With r²SCAN, we obtain for Sr8PtAu2N (space group P2/m) an electronic density of states N(E<sub>F</sub>) with SO coupling of 0.52 per eV per atom.
Calculations on Al<sub>3</sub>Ni<sub>2</sub>Th (space group P6/mmm) with r²SCAN yield an electronic density of states N(E<sub>F</sub>) with SO coupling of 0.42 per eV per atom.
With r²SCAN, we obtain for Hf3TiRh4 (space group P4/mmm) an electronic density of states N(E<sub>F</sub>) with SO coupling of 0.89 per eV per atom and a cohesive energy with SOC of 6.31 eV per atom.
Calculations on PtCoFe (space group P6<sub>3</sub>/mmc) with r²SCAN yield an electronic density of states N(E<sub>F</sub>) with SO coupling of 0.25 per eV per atom and a cohesive energy with SOC of 4.97 eV per atom.
With r²SCAN+rVV10, we obtain for MnCaSb<sub>2</sub> (space group P4/nmm) an electronic density of states N(E<sub>F</sub>) with SO coupling of 0.16 per eV per atom.
Calculations on HfZrCo2 (space group Fm-3m) with r²SCAN yield an electronic density of states N(E<sub>F</sub>) with SO coupling of 0.47 per eV per atom and a cohesive energy with SOC of 5.58 eV per atom.
Calculations on Nb2Sn (space group I4/mmm) with r²SCAN yield an electronic density of states N(E<sub>F</sub>) with SO coupling of 0.42 per eV per atom.
Calculations on Ga<sub>2</sub>Ir<sub>3</sub>La<sub>5</sub> (space group I2<sub>1</sub>3) with r²SCAN yield an electronic density of states N(E<sub>F</sub>) with SO coupling of 1.01 per eV per atom.
Calculations on YPt2In (space group P21/m) with r²SCAN yield an electronic density of states N(E<sub>F</sub>) with SO coupling of 0.45 per eV per atom.
Calculations on CuHf<sub>2</sub>Si<sub>4</sub> (space group Cmcm) with r²SCAN yield an electronic density of states N(E<sub>F</sub>) with SO coupling of 0.25 per eV per atom and a cohesive energy with SOC of 5.45 eV per atom.
With r²SCAN, we obtain for Al<sub>2</sub>Au<sub>8</sub>Pd (space group C2/m) an electronic density of states N(E<sub>F</sub>) with SO coupling of 0.30 per eV per atom.
With r²SCAN, we obtain for K2Mg3AcF12 (space group R-3m) an electronic density of states N(E<sub>F</sub>) with SO coupling of 0.63 per eV per atom.